Computed values

| compound | case | method | remark | result |
|---|---|---|---|---|
| dimerized Si(100)-(2×1) slab bearing one NH2 per dimer along one side of the row and one H per dimer along the other | reaction BuSH → SBu* + H* (by S-H scission, opening one of the surface's Si-Si bonds; BuSH = butanethiol), slab cell with a surface area of 1.18 nm² | HSE06-D3(BJ)//r²SCAN+rVV10 | r2SCAN+rVV10 missed its lab check on barriers | activation barrier (from the adsorbed state) 1.55 eV; transition-state energy (relative to the separated reactants) 0.94 eV |
| unpassivated a-Al2O3 surface | reaction HfCl4 → HfCl3* + Cl* (dissociative adsorption), lateral cell size 1.11 nm² | rev-vdW-DF2//r²SCAN+rVV10 | r2SCAN+rVV10 missed its lab check on barriers; one patch of a glass that a learned potential made | activation barrier (from the adsorbed state) 0.13 eV; transition-state energy (relative to the separated reactants) -2.72 eV; reverse barrier 0.27 eV |
| (101)-oriented α-cristobalite SiO2 with 4.9 single surface silanol groups per square nanometer | etch step (*O)3Si(CF3) + H2O(g) → (*O)3Si(OH) + CHF3(g) (H2O replacing CF3), 1.63 nm² slab model | rev-vdW-DF2//r²SCAN+rVV10 | r2SCAN+rVV10 missed its lab check on barriers; a higher saddle may lie on the way | activation barrier (from the adsorbed state) 1.52 eV; transition-state energy (relative to the separated reactants) 1.01 eV; reverse barrier (from the adsorbed products) 2.67 eV |
| amorphous Si3N4 with 4.3 F and 4.3 NH per nm² | etch step (*N)3SiF + CHF3(g) → (*N)2SiF2 + *N(CHF2) (CHF3 breaking the Si-N back bond), at the Si that starts bonded to F at 1.58, N at 1.73, N at 1.77 and N at 1.80 Å, whose 1.73 Å bond breaks, 1.16 nm² cell | RPBE//r²SCAN+rVV10 | r2SCAN+rVV10 missed its lab check on barriers; a lower path may exist; its edge-sharing tetrahedra may be unusually reactive; one patch of a glass that a learned potential made; one site of one small amorphous model; the surface is metastable, as it has a lower form | activation barrier (from the adsorbed state) 3.35 eV; transition-state energy (relative to the separated reactants) 3.44 eV; reverse barrier 1.76 eV; overall barrier (largest rise from any state to a later one) 3.44 eV |
| clean Si(001)-2×1, strained by −1.5% in its plane | reaction N (adatom) + Si (top layer) → N (top layer) + Si (adatom) (an adatom's exchange into the top layer), 2.29 nm² cell | r²SCAN+rVV10 | not checked against measurements | activation barrier 1.03 eV; reverse barrier 0.51 eV; overall barrier (largest rise from any state to a later one) 1.03 eV |
| clean InP(110) | reaction Bi (adatom) + P (top layer) → Bi (top layer) + P (adatom) (an adatom's exchange into the top layer), 1.47 nm² cell | RPBE//r²SCAN+rVV10 | not checked against measurements; a lower path may exist | activation barrier 1.28 eV; reverse barrier 0.70 eV |
| hydroxylated monoclinic HfO2(-111) surface with 2.3 terminal and 2.3 bridging OH groups per nm² | reaction O-H* + Hf(NMe2)4 → O-Hf(NMe2)3* + HNMe2 (Hf(NMe2)4 = tetrakis(dimethylamido)hafnium), slab cell with a surface area of 1.31 nm² | r²SCAN+rVV10 | this method missed its lab check on barriers | activation barrier (from the adsorbed state) 0.27 eV; transition-state energy (relative to the separated reactants) -2.85 eV |
| OSG (SiCOH) with two methyl groups per three Si atoms (modeled as Si27C18O45H54) | reaction Si-O + H2O → Si-OH + H-O of one molecule with one Si-O bond, via the lowest-energy TS located among the bonds studied | r²SCAN on r²SCAN+rVV10 geometries | barely checked against measurements; the glass is a bond-switching model; probably about 0.2 eV too low, to judge by coupled cluster on molecules | activation barrier (from the molecule's lowest state beside the bond) 1.34 eV |
| clean p(2×2)-reconstructed Si0.5Ge0.5(100) surface with asymmetric dimers | reaction Ge2H6 → GeH2* + H* + GeH3* (in which further bonds part too), slab cell with a surface area of 1.22 nm² | optB88-vdW//r²SCAN+rVV10 | r2SCAN+rVV10 missed its lab check on barriers; a lower path may exist; one random arrangement of the alloy | activation barrier (from the adsorbed state) 0.69 eV; transition-state energy (relative to the separated reactants) 0.00 eV |
| bare TiSi2 (C54) (001) | reaction HfCp(NMe2)3 → Hf(NMe2)3* + C5H5* (HfCp(NMe2)3 = (cyclopentadienyl)tris(dimethylamido)hafnium), slab cell with a surface area of 1.57 nm² | r²SCAN+rVV10 | this method missed its lab check on barriers; a higher saddle may lie on the way; the adsorbed molecule has a nearly broken bond; the slab has a lower form | activation barrier (from the adsorbed state) 0.51 eV |
| clean Si(001)-2×1 with a single Sn atom immediately beneath the site | reaction Si2H6(g) → Si2H5* + H* (dissociative adsorption) at the two atoms of one dimer (bare Si and bare Si), lateral cell area of 2.36 nm² | HSE06-D3(BJ)//r²SCAN+rVV10 | r2SCAN+rVV10 missed its lab check on barriers | activation barrier (from the adsorbed state) 0.28 eV; transition-state energy (relative to the separated reactants) -0.53 eV; reverse barrier 2.06 eV; overall barrier (largest rise from any state to a later one) 0.28 eV |
| H-terminated Ge(001)-(2×1) | reaction Ge2H6(g) + H* → GeH3* + GeH4(g) (exchange with a surface group; the molecule's Ge atom gives one of its own H atoms to the leaving group, and takes the surface's) at a surface Ge atom, lateral cell area of 2.56 nm² | ωB97M-V//r²SCAN+rVV10 with a CCSD(T) cluster correction | not checked against measurements | activation barrier (from the adsorbed state) 1.84 eV; transition-state energy (relative to the separated reactants) 1.32 eV; reverse barrier (from the adsorbed products) 1.95 eV; overall barrier (largest rise from any state to a later one, desorption included) 1.84 eV |
| clean molybdenum (110) surface | reaction Ru(chd)(CO)3 → Ru(CO)3* + chd* (Ru(chd)(CO)3 = tricarbonyl(1,3-cyclohexadiene)ruthenium), slab cell with a surface area of 1.12 nm² | r²SCAN+rVV10 | this method missed its lab check on barriers; from a constrained structure, not a true saddle | activation barrier (from the adsorbed state) 0.94 eV; transition-state energy (relative to the separated reactants) -4.68 eV |
| clean ruthenium (10-10) surface | reaction BuSH → C4H9S* + H* (by C-H scission; BuSH = butanethiol), slab cell with a surface area of 0.92 nm² | optB88-vdW//r²SCAN+rVV10 | r2SCAN+rVV10 missed its lab check on barriers; its electronic state is in doubt; r2SCAN+rVV10's magnetism here may be an artefact | activation barrier (from the adsorbed state) 0.69 eV; transition-state energy (relative to the separated reactants) -1.35 eV |
| otherwise hydrogen-terminated 4H-SiC(0001) surface with steps one bilayer high | reaction SiCl3CH3(g) → SiCl2CH3* + Cl* (dissociative adsorption; SiCl2CH3 goes to the C atom and Cl to the Si atom) at an atom of a step's edge and the lower terrace's nearest (bare C and bare Si), lateral cell area of 2.62 nm² | rev-vdW-DF2//r²SCAN+rVV10 | r2SCAN+rVV10 missed its lab check on barriers | activation barrier (from the adsorbed state) 0.09 eV; transition-state energy (relative to the separated reactants) -0.50 eV; reverse barrier 1.79 eV; overall barrier (largest rise from any state to a later one) 0.09 eV |